Calculated properties

r²SCAN+rVV10 gives BaSrNiRh (R3m) a mean Ba Bader volume of 41.6 Å³, a mean Sr Bader volume of 34.6 Å³, a mean Ni Bader volume of 20.6 Å³ and a mean Rh Bader volume of 28.9 Å³.

r²SCAN gives V4P2N (Pbam) a ρλ along the worst axis of 19.8 ×10⁻¹⁶ Ω m².

r²SCAN+U+rVV10 gives VK₂Br₅ (C2) a mean K Bader volume of 23.0 Å³, a mean V Bader volume of 11.2 Å³ and a mean Br Bader volume of 40.8 Å³.

r²SCAN gives ZrKFr₂OF₅ (I4mm) an O quadrupolar coupling constant CQ (absolute value) of 2.77 MHz and a highest NQR transition frequency for O of 0.832 MHz.